First-principles data

At the RPBE//rev-vdW-DF2 level, CHC(O)CHCC(C)CC adsorbed on Ru(10-11) (remark: the same calculation in rev-vdW-DF2 missed its lab check) shows a reaction energy to form it from the gases CH4, H2O and H2 of 12.36 eV.
According to r2SCAN+rVV10//rev-vdW-DF2, MoO(OH) adsorbed on Mo(110) (remark: the same calculation in rev-vdW-DF2 missed its lab check) has a formation energy (reference species: Mo(s), H2O(g), H2(g)) of -1.95 eV.